Sn₃Ge₂SiN₈ [No. 6] | rSCAN | theoretical widest gap near the Fermi level: 1.349 eV | theoretical gap between filled and empty levels: 1.349 eV
Mg2SeS [P4/mmm] | PBE | highest zone-centre vibration of the computed cell: 249.3 cm⁻¹ | energy of mixing from MgS and MgSe in the Fm-3m structure: 21.97 meV/atom
C40 CrSi₂ (0001) surface, film 8.4 angstroms in thickness | r²SCAN | mean distance to the nearest neighbour: 2.384 Å | distance between the film's outermost nuclei: 6.405 Å | shortest distance between two atoms: 2.330 Å
Ti₂CN (110) surface [No. 123], film 4.2 angstroms in thickness | LDA | density of states within about 0.2 eV of the Fermi level: 0.359 states/eV per atom
MnP-type NiGe (001) surface, film 5.7 angstroms in thickness | optB88-vdW | work function: 4.57 eV
GaAs, thin film exposing the (101̄0) face, about 10 Å thick, with antimony in place of the outermost arsenic | HSE06@PBE | electron affinity: 3.65 eV
CrCl₃ [No. 153], two-dimensional structure, 1L | LDA | ionization energy: 6.55 eV
CdGeSn₄S₃Se₃ [No. 10] | PET-OMat-S (machine-learned potential) | volume: 25.0 Å³/atom
KCuS₂ (100) surface [No. 63], film 5.4 angstroms in thickness | PBEsol | surface energy: 0.19 J/m2
Rb4IrAuC4 [P-3m1] | HSE06@PBE (remark: doubtful: the k-mesh, or the interpolation on it, may be too coarse) | theoretical band gap: 1.15 eV
HfSe₂, substitutional I on the Se site (ISe) in a sheet, in-plane ε_xx = ε_yy = -0.8%, 1/24 substitution | PBE (remark: doubtful: it includes the strain energy of another functional's geometry) | substitution energy: 0.47 eV
Co₃Ni₂Si₁₀ [No. 2], substitutional Cu on the Ni site (CuNi), site fraction 1/4 | rVV10 | density of states within about 0.4 eV of the Fermi level: 0.186 states/eV per atom
ScInO₃ (112̄0) surface [No. 148], film 10.7 angstroms in thickness | r²SCAN | theoretical smallest direct gap: 2.845 eV
Ge3Si3N8 [Pm], Sb substituting for Si (site 2 of 3), 1 in 6 | PBE | lattice constant a: 7.915 Å | lattice constant b: 3.091 Å | lattice constant c: 8.074 Å | mean distance from the doped site to its 4 nearest neighbours: 2.038 Å | change in volume per atom: 4.118 %
Sn3PbO4, sheet | PBEsol | lattice constant a: 5.406 Å | height between the outermost atoms: 2.441 Å
Ni₂TlSe₂ [No. 139], substitutional Cl on the Se site (ClSe), site fraction 1/10 | PBEsol | mean distance from the doped site to its 4 nearest neighbours: 3.081 Å | change in volume per atom: 3.463 %
Al2TeSe [R3m], sheet, 1 layer | HSE06 (remark: doubtful) | ionization energy: 5.66 eV
InGa4AlN6 [P3] | r²SCAN | mean electron mass: 0.19 m_e
KYF4 [R-3m], (11-20) surface, 4.0 Å film | LDA | ionization energy: 8.01 eV
MgZnO₂ (112̄0) surface [No. 166], film 4.6 angstroms in thickness | LDA (remark: doubtful: it includes the strain energy of another functional's geometry) | surface energy: 2.19 J/m2
alpha-Si₃N₄, substitutional C on the N site (CN) (site 3 of 4), site fraction 1/16 | PBE | substitution energy: 3.55 eV
Mo₃Se₄ [No. 166], two-dimensional structure, 1L | optB88-vdW | density of states within about 0.2 eV of the Fermi level: 0.622 states/eV per atom
Zr₂TeSe₃, two-dimensional structure | PBEsol | mean distance to the nearest neighbour: 2.701 Å | height between the outermost atoms: 3.446 Å | lattice constant a: 3.767 Å | lattice constant b: 6.545 Å | mean distance from Se to its 3 nearest neighbours: 2.670 Å | mean distance from Te to its 3 nearest neighbours: 2.903 Å
Ca4Te3Se [Pm-3m], Cl substituting for Se, 1 in 4 | MACE-MPA-0 (machine-learned potential) | substitution energy: -0.06 eV
Sn₂Si₃Ge₅ [No. 8], substitutional Al on the Sn site (AlSn) (site 2 of 2), site fraction 1/6 | PBE | lattice constant a: 7.098 Å | lattice constant b: 4.105 Å | lattice constant c: 17.07 Å | mean distance from the doped site to its 4 nearest neighbours: 2.475 Å | change in volume per atom: -1.802 %
Hf₃S₄Se₂ [No. 164], substitutional Sb on the Se site (SbSe), site fraction 1/8 | PBE+D3(BJ) | lattice constant a: 3.632 Å | lattice constant c: 17.77 Å | mean distance from the doped site to its 3 nearest neighbours: 2.934 Å | change in volume per atom: 0.429 %
BiSbS₂Te, two-dimensional structure | HSE06@PBE | theoretical band gap: 1.73 eV
GeSiCSn [No. 156] | PBE | lattice constant a: 3.751 Å | lattice constant c: 6.241 Å | density: 5.053 g/cm³ | mean distance to the nearest neighbour: 2.118 Å | shortest distance between two atoms: 1.915 Å
Ga₂CS (112̄0) surface [No. 160], film 7.0 angstroms in thickness | PBEsol | ionization energy: 5.23 eV
Rb2PdAgF6 [I4/mmm], (100) surface, 9.2 Å film | PBEsol | work function: 5.33 eV
InS [No. 194], two-dimensional structure, number of layers: 3 | PBE+D3(BJ)+SOC | electron affinity: 4.83 eV
Ba₂ZrTiO₆ [No. 99], neutral O vacancy (VO) (next to 2 Zr), simulation box of 30 atoms | PBEsol | mean outward shift of the defect site's first shell of neighbours: 0.034 Å | largest shift of a host atom: 0.068 Å